Relaxed structures from a DFT study of these cases:
- an N vacancy with added F near the interface of Si3N4 on Si(001)
- an N vacancy near the interface of Si3N4 on Si(001)

They can include metastable forms and reference structures, such as a clean host or a free molecule. Learned potentials proposed many of the starting structures, and made any amorphous part.

A periodic cell (FH18N71Si163, charge +1, net moment 1 μB), relaxed in r2SCAN:
253
Lattice="11.5491 0 0 0 11.5491 0 0.5542 0.4135 28.1478" pbc="T T T"
N 6.856 3.53 0.026
N 11.398 5.026 0.079
Si 6.572 8.95 0.062
N 6.56 10.639 0.124
H 0.114 5.984 0.277
N 4.038 3.939 0.467
N 4.16 0.217 0.574
Si 9.723 0.456 0.807
Si 9.928 4.551 0.985
Si 9.727 8.464 0.976
Si 2.479 3.466 1.151
Si 5.642 3.8 1.22
Si 2.55 11.519 1.244
Si 2.813 7.728 1.326
Si 5.649 11.416 1.421
Si 5.209 7.831 1.549
Si 9.97 2.367 2.225
Si 2.123 5.668 2.345
Si 9.771 6.387 2.377
Si 5.885 5.808 2.514
Si 9.633 10.203 2.485
Si 5.991 1.92 2.583
Si 2.162 9.638 2.579
Si 2.266 1.807 2.707
Si 5.717 9.677 2.933
Si 8.035 2.163 3.729
Si 0.183 6.056 3.704
Si 0.201 2.148 3.795
Si 7.873 6.051 3.774
Si 0.099 9.885 3.771
Si 3.963 5.773 3.889
Si 7.825 9.849 3.955
Si 4.143 1.931 4.059
Si 3.838 9.734 4.222
Si 0.179 4.11 5.113
Si 7.925 4.08 5.119
Si 0.162 7.927 5.144
Si 0.161 0.224 5.198
Si 7.889 0.27 5.228
Si 7.849 7.887 5.243
Si 4.041 3.929 5.303
Si 3.944 7.7 5.32
Si 4 0.122 5.495
Si 9.823 4.06 6.519
Si 9.803 0.18 6.603
Si 2.057 4.033 6.566
Si 6.014 4.033 6.561
Si 2.015 7.848 6.614
Si 5.925 7.839 6.6
Si 9.804 7.86 6.554
Si 2.007 0.202 6.691
Si 6.007 0.186 6.686
Si 9.803 2.152 7.917
Si 9.804 5.951 7.937
Si 5.968 2.148 7.98
Si 2.03 2.154 7.987
Si 2.045 5.934 7.96
Si 5.959 5.933 7.96
Si 2.058 9.767 7.977
Si 5.962 9.756 7.975
Si 9.797 9.769 7.952
Si 3.999 2.155 9.294
Si 7.9 2.151 9.316
Si 11.677 2.152 9.349
Si 7.878 5.95 9.311
Si 11.702 5.935 9.337
Si 3.999 5.958 9.285
Si 7.874 9.739 9.339
Si 4.009 9.775 9.307
Si 11.706 9.746 9.352
Si 4.004 0.186 10.595
Si 7.879 0.184 10.6
Si 11.703 0.176 10.625
Si 3.986 4.071 10.678
Si 7.87 4.068 10.712
Si 11.702 4.063 10.739
Si 4.002 7.847 10.698
Si 7.861 7.819 10.738
Si 11.713 7.819 10.747
Si 5.938 0.222 11.919
Si 2.09 0.205 11.956
Si 5.903 4.087 12.037
Si 9.785 11.672 11.964
Si 2.097 4.081 12.092
Si 9.784 4.075 12.089
Si 2.105 7.832 12.12
Si 5.906 7.83 12.097
Si 9.782 7.785 12.108
Si 2.124 2.105 13.348
Si 5.871 2.128 13.305
Si 9.793 2.061 13.26
Si 2.062 9.856 13.329
Si 5.967 9.87 13.275
Si 9.781 9.76 13.353
Si 2.122 5.93 13.596
Si 5.868 5.913 13.554
Si 9.785 5.919 13.593
Si 7.842 2.022 14.521
Si 11.707 2.024 14.594
Si 4.037 10.019 14.569
Si 7.85 9.74 14.678
Si 11.694 9.779 14.71
Si 4.009 2.193 14.775
Si 7.793 5.848 14.92
Si 11.745 5.924 14.984
Si 4.01 5.925 15.103
Si 7.833 11.726 15.918
Si 4.103 8.214 15.968
Si 11.625 11.724 16.019
Si 3.993 0.286 16.114
Si 7.847 3.741 16.072
Si 11.685 3.793 16.099
Si 7.755 7.867 16.15
Si 11.824 7.977 16.24
Si 3.974 3.805 16.55
H 9.593 9.783 17.162
Si 9.664 0.668 17.287
Si 9.765 3.142 17.288
Si 9.73 8.291 17.307
Si 2.341 8.679 17.386
Si 6.003 11.714 17.371
Si 1.979 11.786 17.39
Si 5.888 8.542 17.453
Si 6.148 3.198 17.628
Si 1.786 3.31 17.716
N 6.068 10.147 18.166
N 2.109 10.247 18.255
N 1.621 1.641 18.479
N 6.237 1.565 18.48
N 2.757 7.427 18.544
N 5.629 7.416 18.757
H 6.844 10.109 18.84
N 9.768 3.975 18.899
N 6.638 4.339 18.924
N 1.313 4.528 18.935
H 11.567 7.199 18.921
H 6.448 6.884 19.029
N 3.995 5.09 19.417
Si 4.162 6.841 19.396
N 11.133 9.887 19.448
Si 9.903 11.144 19.399
Si 1.347 7.345 19.544
Si 9.844 8.687 19.614
Si 8.201 4.09 19.69
Si 11.311 4.239 19.757
Si 1.246 10.148 19.785
Si 0.773 1.36 20.034
Si 6.965 1.238 20.098
Si 5.383 4.37 20.098
N 8.758 10.031 20.117
N 10.665 0.851 20.231
Si 2.436 4.896 20.256
H 10.065 1.644 20.419
F 4.898 2.81 20.624
N 0.492 2.915 20.647
N 1.655 8.74 20.552
N 7.67 2.704 20.675
N 1.736 6.338 20.82
H 4.04 10.294 20.844
N 1.598 11.54 20.802
N 9.311 7.743 20.996
H 6.163 8.755 20.962
N 8.368 5.067 21.113
N 4.163 7.134 21.183
N 10.942 5.052 21.274
N 5.989 0.617 21.479
Si 2.589 7.72 21.53
Si 8.375 9.203 21.602
N 5.735 4.976 21.65
H 6.575 5.547 21.687
Si 9.607 6.149 21.701
N 6.639 9.246 21.72
N 3.072 4.363 21.792
N 4.014 10.415 21.86
Si 11.245 3.469 22.039
Si 8.29 3.602 22.024
Si 4.272 5.673 22.205
Si 2.657 11.463 22.207
N 3.219 1.589 22.304
Si 4.92 1.695 22.257
Si 5.713 10.57 22.299
N 9.768 2.761 22.36
H 11.602 8.763 22.491
Si 2.509 3.11 22.826
H 11.041 11.554 22.796
N 11.322 7.965 23.05
N 2.43 8.083 23.113
N 0.828 3.011 23.202
N 8.978 9.527 23.235
N 9.308 6.407 23.435
N 8 3.805 23.726
N 5.472 2.038 23.833
Si 9.836 8.076 23.842
N 2.124 10.85 23.793
N 10.91 11.514 23.807
N 8.24 0.933 23.851
Si 9.117 2.405 23.903
N 4.235 5.928 23.903
Si 1.123 7.431 23.933
N 6.064 10.829 24
N 1.375 5.784 24.077
H 4.463 7.928 24.209
Si 9.251 11.066 24.183
Si 2.689 9.249 24.317
N 3.098 3.519 24.359
Si 6.629 0.866 24.472
H 0.611 5.275 24.516
Si 8.407 5.324 24.502
Si 2.835 5.197 24.744
N 4.329 8.824 24.668
Si 11.997 2.737 24.837
Si 0.817 11.537 24.773
N 7.052 6.296 24.887
Si 5.503 5.642 25.024
N 10.291 2.511 25.063
Si 4.468 2.802 25.094
N 1.425 8.437 25.323
Si 5.58 9.759 25.293
N 1.312 1.483 25.526
N 10.114 8.396 25.559
N 5.247 4.14 25.795
N 11.961 4.084 25.887
N 8.82 10.833 25.855
N 9.127 4.878 26.023
N 11.908 10.712 26.145
N 6.591 1.006 26.197
N 3.936 1.721 26.311
Si 10.323 3.719 26.254
N 6.994 8.838 26.273
Si 11.681 9.035 26.268
Si 6.777 7.077 26.448
Si 8.831 9.22 26.361
N 2.821 5.334 26.478
N 4.753 10.575 26.509
N 5.197 6.523 26.563
Si 2.313 1.713 26.946
Si 5.046 0.623 27.01
H 4.062 10.024 27.003
Si 8.02 11.934 27.045
Si 4.446 5.069 27.079
Si 1.421 4.573 27.156
H 10.295 3.244 27.633
Si 8.589 5.077 27.693
N 7.801 6.581 27.686
Si 12.007 11.075 27.829
N 9.053 1.331 27.898
N 2.066 3.18 27.931
H 2.992 8.328 28.041
N 11.612 9.247 28.029
N 2.047 11.88 27.993
H 7.752 2.976 28.125
H 8.386 7.309 28.085
N 8.85 9.001 28.067

A periodic cell (FH18N71Si163, charge +2), relaxed in r2SCAN:
253
Lattice="11.5491 0 0 0 11.5491 0 0.5542 0.4135 28.1478" pbc="T T T"
N 6.873 3.533 0.016
N 11.417 5.053 0.046
Si 6.577 8.954 0.079
N 6.566 10.641 0.13
H 0.135 6.006 0.26
N 4.052 3.957 0.442
N 4.165 0.224 0.571
Si 9.727 0.467 0.818
Si 9.951 4.563 0.958
Si 9.727 8.472 0.988
Si 2.49 3.486 1.134
Si 5.653 3.807 1.206
Si 2.554 11.534 1.243
Si 2.815 7.736 1.323
Si 5.651 11.422 1.425
Si 5.21 7.83 1.552
Si 9.982 2.381 2.22
Si 2.13 5.674 2.34
Si 9.778 6.385 2.368
Si 5.893 5.806 2.512
Si 9.631 10.211 2.493
Si 5.997 1.928 2.578
Si 2.163 9.647 2.573
Si 2.275 1.826 2.695
Si 5.718 9.679 2.935
Si 8.043 2.167 3.723
Si 0.188 6.052 3.7
Si 0.21 2.152 3.79
Si 7.882 6.046 3.77
Si 0.101 9.884 3.77
Si 3.968 5.768 3.885
Si 7.825 9.849 3.959
Si 4.148 1.934 4.054
Si 3.836 9.732 4.22
Si 0.183 4.108 5.114
Si 7.932 4.077 5.121
Si 0.165 7.923 5.14
Si 0.167 0.224 5.194
Si 7.893 0.273 5.226
Si 7.855 7.882 5.24
Si 4.043 3.926 5.304
Si 3.946 7.695 5.315
Si 4.002 0.121 5.489
Si 9.829 4.052 6.522
Si 9.809 0.176 6.6
Si 2.059 4.026 6.569
Si 6.017 4.027 6.559
Si 2.018 7.836 6.611
Si 5.928 7.83 6.593
Si 9.809 7.852 6.554
Si 2.011 0.196 6.688
Si 6.009 0.183 6.681
Si 9.809 2.141 7.922
Si 9.809 5.942 7.94
Si 9.803 9.762 7.949
Si 2.032 2.144 7.988
Si 5.969 2.141 7.977
Si 2.046 5.926 7.965
Si 5.961 5.926 7.957
Si 5.967 9.748 7.965
Si 2.063 9.757 7.97
Si 4.001 2.143 9.294
Si 7.899 2.14 9.313
Si 4.002 5.947 9.285
Si 7.879 5.939 9.309
Si 11.703 5.921 9.347
Si 7.876 9.728 9.331
Si 11.713 9.731 9.349
Si 4.015 9.761 9.298
Si 11.683 2.131 9.357
Si 4.01 0.168 10.589
Si 7.878 0.17 10.593
Si 11.716 11.699 10.634
Si 11.704 4.043 10.747
Si 3.988 4.059 10.677
Si 7.868 4.056 10.709
Si 4.006 7.837 10.696
Si 7.861 7.809 10.733
Si 11.712 7.809 10.754
Si 5.939 0.201 11.917
Si 2.11 0.176 11.967
Si 5.902 4.069 12.038
Si 9.783 11.647 11.953
Si 9.779 4.05 12.089
Si 2.103 4.059 12.096
Si 2.111 7.821 12.119
Si 5.909 7.815 12.095
Si 9.774 7.775 12.112
Si 9.797 2.028 13.251
Si 5.878 2.105 13.301
Si 5.967 9.851 13.28
Si 2.147 2.079 13.353
Si 2.078 9.829 13.353
Si 9.755 9.751 13.362
Si 2.12 5.918 13.589
Si 5.869 5.898 13.552
Si 9.782 5.9 13.585
Si 7.847 1.964 14.512
Si 11.719 2.008 14.573
Si 4.062 9.973 14.606
Si 7.823 9.722 14.713
Si 11.678 9.784 14.694
Si 4.035 2.157 14.789
Si 7.792 5.798 14.914
Si 11.742 5.92 14.972
Si 4.005 5.904 15.097
Si 7.88 3.681 16.047
Si 4.08 8.166 16.031
Si 7.804 11.707 15.973
Si 11.619 11.723 16.012
Si 3.99 0.251 16.14
Si 11.722 3.783 16.066
Si 7.757 7.808 16.156
Si 11.776 7.986 16.213
Si 3.989 3.802 16.535
H 9.552 9.8 17.127
Si 9.665 0.679 17.285
Si 9.819 3.137 17.264
Si 9.701 8.315 17.31
Si 2.242 8.748 17.346
Si 5.967 11.656 17.442
Si 1.963 11.801 17.393
Si 5.918 8.445 17.495
Si 6.161 3.229 17.601
Si 1.821 3.306 17.69
N 6.063 10.054 18.236
N 2.066 10.275 18.275
N 6.161 1.576 18.547
N 1.643 1.654 18.472
N 2.611 7.553 18.542
N 6.816 4.463 18.755
N 9.868 3.991 18.861
N 1.393 4.534 18.903
H 6.848 10.048 18.905
H 11.463 7.166 18.964
N 5.673 7.315 19.012
N 4.044 5.322 19.301
N 11.101 9.909 19.427
Si 9.915 11.186 19.402
Si 3.953 7.049 19.452
Si 8.303 4.122 19.618
Si 5.722 5.409 19.63
Si 1.239 7.374 19.578
Si 9.794 8.743 19.605
Si 11.394 4.262 19.739
H 6.075 7.877 19.776
Si 1.205 10.165 19.806
Si 0.801 1.382 20.03
N 10.689 0.892 20.214
Si 6.517 1.651 20.221
Si 2.548 4.92 20.177
N 8.732 10.123 20.157
H 10.09 1.687 20.396
N 7.775 2.706 20.58
N 0.549 2.941 20.635
N 1.516 8.747 20.617
N 1.772 6.332 20.775
N 1.593 11.548 20.812
H 4.035 10.281 20.857
F 5.199 2.722 20.952
N 9.31 7.78 20.985
N 8.448 5.072 21.057
N 4.084 7.294 21.203
N 10.995 5.081 21.252
N 5.833 5.372 21.337
N 6.021 0.577 21.491
Si 2.489 7.742 21.577
Si 8.384 9.225 21.617
N 3.185 4.37 21.7
Si 9.655 6.178 21.681
N 6.63 9.218 21.66
H 6.734 5.551 21.753
H 6.162 8.357 21.945
N 4.015 10.425 21.869
Si 11.288 3.495 22.019
Si 8.363 3.614 21.963
Si 4.34 5.733 22.101
Si 2.652 11.466 22.224
N 3.222 1.582 22.298
Si 4.918 1.669 22.301
N 9.813 2.764 22.325
Si 5.718 10.551 22.287
H 11.621 8.789 22.561
Si 2.554 3.142 22.767
H 11.054 11.551 22.797
N 11.33 7.961 23.071
N 0.875 3.053 23.177
N 2.411 8.092 23.157
N 8.992 9.53 23.245
N 9.322 6.414 23.407
N 8.014 3.818 23.653
N 8.253 0.936 23.841
N 5.495 2.019 23.85
N 4.316 5.91 23.816
N 2.125 10.852 23.808
N 10.921 11.516 23.807
Si 9.135 2.408 23.866
Si 9.843 8.08 23.858
N 1.416 5.785 24.046
Si 1.119 7.43 23.985
N 6.065 10.822 23.993
H 4.449 7.911 24.246
Si 9.265 11.074 24.193
N 3.147 3.531 24.303
Si 2.686 9.259 24.352
Si 6.646 0.854 24.484
H 0.678 5.247 24.503
Si 8.427 5.325 24.471
Si 2.891 5.204 24.69
N 4.332 8.826 24.671
Si 12.028 2.76 24.807
Si 0.82 11.552 24.784
N 7.083 6.311 24.855
N 10.317 2.532 25.014
Si 5.542 5.643 24.991
Si 4.489 2.804 25.085
Si 5.584 9.762 25.302
N 1.426 8.44 25.366
N 1.325 1.503 25.513
N 10.114 8.402 25.57
N 5.275 4.147 25.768
N 11.976 4.106 25.857
N 8.826 10.841 25.858
N 9.129 4.864 25.991
N 6.601 1.004 26.201
Si 10.34 3.721 26.225
N 11.906 10.729 26.154
N 3.944 1.74 26.309
N 6.998 8.847 26.265
Si 11.677 9.052 26.294
N 2.853 5.337 26.426
Si 6.797 7.087 26.426
Si 8.829 9.229 26.369
N 5.216 6.531 26.519
N 4.747 10.588 26.503
Si 2.32 1.733 26.943
Si 5.049 0.634 27.01
H 4.075 10.032 27.018
Si 1.443 4.599 27.123
Si 4.47 5.077 27.05
Si 8.027 11.938 27.057
H 10.316 3.229 27.597
Si 8.604 5.076 27.67
N 7.819 6.581 27.658
Si 12.009 11.096 27.841
N 9.061 1.339 27.9
N 2.076 3.208 27.91
H 2.999 8.329 28.035
N 11.611 9.267 28.044
N 2.05 11.903 27.989
H 7.772 2.979 28.127
H 8.39 7.307 28.079
N 8.852 9.003 28.072

A periodic cell (FH18N71Si163), relaxed in r2SCAN:
253
Lattice="11.5491 0 0 0 11.5491 0 0.5542 0.4135 28.1478" pbc="T T T"
N 6.868 3.533 0.025
Si 6.58 8.954 0.039
N 11.415 5.022 0.073
N 6.574 10.644 0.114
H 0.12 5.986 0.254
N 4.048 3.937 0.451
N 4.172 0.229 0.558
Si 9.732 0.463 0.791
Si 9.942 4.552 0.976
Si 9.737 8.472 0.964
Si 2.489 3.466 1.134
Si 5.648 3.804 1.211
Si 2.563 11.526 1.228
Si 2.821 7.733 1.317
Si 5.659 11.422 1.405
Si 5.218 7.84 1.536
Si 9.976 2.37 2.218
Si 2.132 5.671 2.334
Si 9.781 6.392 2.365
Si 5.889 5.815 2.503
Si 9.64 10.21 2.474
Si 5.996 1.924 2.575
Si 2.17 9.645 2.567
Si 2.272 1.812 2.695
Si 5.721 9.684 2.921
Si 8.039 2.169 3.722
Si 0.19 6.061 3.696
Si 0.207 2.152 3.786
Si 7.879 6.057 3.762
Si 0.104 9.891 3.762
Si 3.969 5.779 3.881
Si 7.829 9.856 3.944
Si 4.147 1.937 4.05
Si 3.843 9.742 4.212
Si 0.181 4.115 5.106
Si 7.927 4.087 5.112
Si 0.165 7.933 5.136
Si 0.164 0.229 5.192
Si 7.891 0.276 5.221
Si 7.851 7.893 5.234
Si 4.043 3.935 5.295
Si 3.946 7.708 5.312
Si 4 0.128 5.488
Si 9.824 4.067 6.513
Si 9.805 7.867 6.548
Si 9.804 0.187 6.597
Si 2.058 4.039 6.559
Si 6.015 4.039 6.555
Si 5.926 7.845 6.593
Si 2.017 7.855 6.609
Si 2.009 0.209 6.686
Si 6.007 0.193 6.68
Si 9.801 2.159 7.913
Si 9.802 5.957 7.933
Si 9.795 9.775 7.947
Si 2.029 2.161 7.983
Si 5.966 2.155 7.975
Si 2.043 5.94 7.955
Si 5.956 5.939 7.954
Si 2.057 9.774 7.973
Si 5.96 9.762 7.971
Si 3.996 2.163 9.292
Si 7.896 2.158 9.313
Si 11.674 2.16 9.345
Si 11.7 5.941 9.334
Si 3.995 5.965 9.282
Si 7.873 5.956 9.309
Si 7.871 9.746 9.336
Si 4.006 9.782 9.305
Si 11.703 9.753 9.349
Si 3.999 0.194 10.594
Si 7.872 0.191 10.598
Si 11.697 0.184 10.621
Si 3.979 4.079 10.678
Si 7.86 4.075 10.712
Si 11.697 4.07 10.739
Si 7.854 7.826 10.737
Si 11.71 7.826 10.744
Si 3.997 7.853 10.697
Si 5.931 0.231 11.92
Si 2.082 0.214 11.955
Si 5.892 4.096 12.042
Si 9.779 11.679 11.961
Si 2.09 4.087 12.096
Si 9.777 4.081 12.087
Si 2.1 7.84 12.122
Si 5.897 7.838 12.098
Si 9.778 7.79 12.103
Si 5.855 2.136 13.309
Si 9.779 2.067 13.26
Si 9.775 9.764 13.347
Si 2.053 9.866 13.329
Si 5.956 9.879 13.277
Si 2.112 2.11 13.355
Si 2.114 5.937 13.602
Si 5.857 5.924 13.56
Si 9.777 5.926 13.591
Si 7.827 2.033 14.522
Si 11.69 2.024 14.597
Si 4.025 10.038 14.574
Si 7.845 9.748 14.673
Si 11.684 9.786 14.708
Si 3.994 2.191 14.786
Si 7.785 5.859 14.921
Si 11.733 5.928 14.989
Si 3.998 5.933 15.116
Si 7.823 11.732 15.91
Si 4.085 8.234 15.971
Si 11.592 11.725 16.022
Si 3.981 0.291 16.142
Si 7.837 3.754 16.073
Si 11.668 3.793 16.103
Si 7.759 7.881 16.148
Si 11.805 7.985 16.241
Si 3.976 3.796 16.568
H 9.588 9.801 17.145
Si 9.638 0.66 17.306
Si 9.748 3.141 17.294
Si 9.724 8.314 17.331
Si 5.882 8.552 17.445
Si 2.316 8.693 17.392
Si 6.013 11.731 17.39
Si 1.938 11.779 17.396
Si 6.166 3.174 17.648
Si 1.769 3.297 17.718
N 6.055 10.149 18.169
N 2.035 10.244 18.265
N 1.572 1.632 18.476
N 6.295 1.571 18.476
N 2.744 7.436 18.54
N 5.624 7.393 18.721
N 9.761 3.99 18.899
N 6.646 4.359 18.916
N 1.31 4.526 18.929
H 6.404 6.762 18.87
H 11.556 7.178 18.89
H 6.801 10.091 18.877
N 4.002 5.083 19.413
Si 4.155 6.838 19.377
Si 1.324 7.342 19.528
N 11.015 9.993 19.512
Si 9.569 11.3 19.513
Si 9.829 8.741 19.636
Si 8.198 4.106 19.71
Si 11.306 4.239 19.754
Si 1.133 10.163 19.796
Si 0.71 1.349 20.037
Si 7.247 1.157 20.076
Si 5.399 4.365 20.099
N 8.639 9.942 20.126
Si 2.438 4.899 20.244
N 10.591 0.899 20.262
N 1.59 8.743 20.54
H 10.074 1.699 20.601
F 4.929 2.799 20.648
N 0.491 2.918 20.644
N 7.654 2.752 20.702
N 1.735 6.343 20.804
H 4.051 10.305 20.821
N 1.56 11.547 20.811
N 9.332 7.735 21.016
N 8.375 5.094 21.131
H 6.096 8.64 21.082
N 4.149 7.155 21.158
N 10.955 5.058 21.274
N 6.068 0.577 21.458
Si 2.57 7.74 21.501
N 5.735 5.005 21.64
Si 8.327 9.138 21.62
H 6.587 5.561 21.675
Si 9.625 6.155 21.705
N 3.077 4.375 21.781
N 6.596 9.162 21.803
N 4.017 10.424 21.837
Si 11.262 3.482 22.038
Si 8.296 3.621 22.029
Si 4.979 1.675 22.185
Si 4.272 5.696 22.185
Si 2.664 11.478 22.178
N 3.259 1.587 22.273
Si 5.726 10.567 22.284
N 9.783 2.788 22.374
H 11.6 8.734 22.438
Si 2.538 3.1 22.799
H 11.05 11.535 22.783
N 11.334 7.974 23.055
N 2.438 8.095 23.093
N 0.853 3.007 23.191
N 8.969 9.515 23.242
N 9.333 6.402 23.448
N 8.007 3.808 23.739
N 8.256 0.934 23.848
N 5.492 2.038 23.792
Si 9.847 8.077 23.837
N 2.137 10.861 23.779
N 10.917 11.506 23.794
Si 9.127 2.41 23.904
N 4.245 5.939 23.89
Si 1.139 7.44 23.921
N 6.071 10.831 23.996
N 1.39 5.793 24.066
H 4.471 7.939 24.192
Si 9.256 11.06 24.169
N 3.117 3.518 24.337
Si 2.699 9.262 24.295
Si 6.636 0.87 24.446
H 0.621 5.283 24.494
Si 8.424 5.325 24.502
Si 2.85 5.195 24.722
N 4.333 8.828 24.664
Si 12.012 2.739 24.821
Si 0.827 11.538 24.754
N 7.067 6.298 24.885
Si 5.516 5.645 25.005
N 10.306 2.509 25.062
Si 4.491 2.799 25.055
N 1.443 8.444 25.314
Si 5.586 9.765 25.278
N 1.322 1.484 25.515
N 10.131 8.396 25.559
N 5.262 4.139 25.773
N 8.835 10.834 25.85
N 11.976 4.087 25.872
N 9.143 4.877 26.028
N 11.921 10.717 26.133
N 6.602 1.011 26.18
Si 10.341 3.718 26.247
N 3.952 1.724 26.287
N 7.006 8.838 26.273
Si 11.696 9.039 26.255
Si 6.788 7.075 26.441
Si 8.847 9.222 26.352
N 2.836 5.329 26.461
N 4.771 10.575 26.509
N 5.208 6.52 26.555
Si 2.33 1.715 26.923
Si 5.059 0.629 26.989
H 4.069 10.03 26.992
Si 8.03 11.938 27.027
Si 1.437 4.573 27.139
Si 4.461 5.061 27.057
H 10.331 3.253 27.632
Si 8.601 5.079 27.69
N 7.809 6.581 27.686
Si 12.02 11.082 27.813
N 9.059 1.338 27.887
N 2.079 3.18 27.916
H 2.997 8.33 28.033
N 11.625 9.255 28.02
N 2.061 11.886 27.979
H 7.761 2.978 28.12
H 8.398 7.312 28.076
N 8.861 9.002 28.06
